Computed values

orthorhombic Li₂O₂ (Pnma) | r2SCAN meta-GGA | highest polar longitudinal frequency 873 cm-1
monoclinic KNdGeS₄ (P2₁) | r2SCAN and r2SCAN+rVV10 | highest polar longitudinal frequency 444 cm-1
monoclinic Ga₂CrMoO₆ (C2/c) | r2SCAN+U and HSE06 | highest polar longitudinal frequency 779 cm-1
orthorhombic Al₅Sb₃Te₃ (Pmm2) | r2SCAN and r2SCAN+rVV10 | highest polar longitudinal frequency 365 cm-1
tetragonal CsAuCl₃ perovskite | r2SCAN and r2SCAN+rVV10 | highest polar longitudinal frequency 340 cm-1
orthorhombic SrCaMnS₃ (Cmcm) | r2SCAN and HSE06 | highest polar longitudinal frequency 349 cm-1
monoclinic Pd₂HfF₈ (C2/m) | r2SCAN and HSE06 | highest polar longitudinal frequency 603 cm-1
monoclinic PtAuTeO₆ (C2/c) | r2SCAN and HSE06 | highest polar longitudinal frequency 668 cm-1
layered LiRhO₂ | r2SCAN meta-GGA | highest polar longitudinal frequency 627 cm-1
rhombohedral Y₃InO₆ (R-3) | r2SCAN meta-GGA | highest polar longitudinal frequency 628 cm-1
orthorhombic Cs₅SiP₃ (Pnma) | r2SCAN and r2SCAN+rVV10 | highest polar longitudinal frequency 527 cm-1
monoclinic RuO(SO₄) (C2/c) | r2SCAN and HSE06 | highest polar longitudinal frequency 1210 cm-1
orthorhombic BaZnO₂ (Pnma) | r2SCAN meta-GGA | highest polar longitudinal frequency 602 cm-1
hexagonal RbFe(HPO₃)₂ (P6₃mc) | r2SCAN+U and HSE06 | highest polar longitudinal frequency 2560 cm-1
orthorhombic Sr₂YCu₂GaO₇ (Ima2) | r2SCAN and HSE06 | highest polar longitudinal frequency 713 cm-1
monoclinic CsTiP₂O₇ (P2₁/c) | r2SCAN+U and HSE06 | highest polar longitudinal frequency 1243 cm-1
trigonal Sm₂O₂(CN₂) (P-3m1) | r2SCAN meta-GGA | highest polar longitudinal frequency 2214 cm-1
tetragonal AgCd₂InSe₄ (I-42m) | r2SCAN and r2SCAN+rVV10 | highest polar longitudinal frequency 224 cm-1
trigonal Ba₃CaTa₂O₉ (P-3m1) | r2SCAN meta-GGA | highest polar longitudinal frequency 836 cm-1
monoclinic CuSi₂P₃ (Cc) | r2SCAN meta-GGA | highest polar longitudinal frequency 535 cm-1
rhombohedral Y₂ZnNiO₆ (R-3) | r2SCAN+U | highest polar longitudinal frequency 690 cm-1
orthorhombic ZnGaON (Pmc2₁) | r2SCAN meta-GGA | highest polar longitudinal frequency 751 cm-1
tetragonal PbMn(SO₄)₂ (P4₃2₁2) | r2SCAN+U and HSE06 | highest polar longitudinal frequency 1221 cm-1
La3RhO6 (R-3) | r2SCAN meta-GGA | highest polar longitudinal frequency 576 cm-1